DFT results

CsCl-type RhZn (110) (10.5 Å film) was studied in GGA-PBEsol, where its vacuum work function equals 5.0 eV.

Sc6O5 (010) [C2/m] (14.1 Å film) was studied in HSE, where its vacuum work function equals 2.9 eV.

Within r²SCAN+SOC, the (010) surface of Sr2NiGe2 [C2/m] (4.3 Å film) is found to have a vacuum work function of 2.5 eV.

Ru6Pt (11-20) [R-3m] (6.7 Å film) was studied in r²SCAN, where its vacuum work function equals 4.5 eV.

Within GGA-PBEsol, Ni2Cu (001) [C2/c] (10.1 Å film) is found to have a vacuum work function of 5.2 eV.

Within LDA, the (010) surface of La2Cu2O5 [Pbam] (15.6 Å film) is found to have a vacuum work function of 4.5 eV.

Within GGA-PBEsol, ScRu3Sn2 (10-10) [P-3m1] (3.9 Å film) is found to have a vacuum work function of 3.2 eV.

Within HSE, TiNb2CN2 (110) [I4/mmm] (8.7 Å film) is found to have a vacuum work function of 3.0 eV.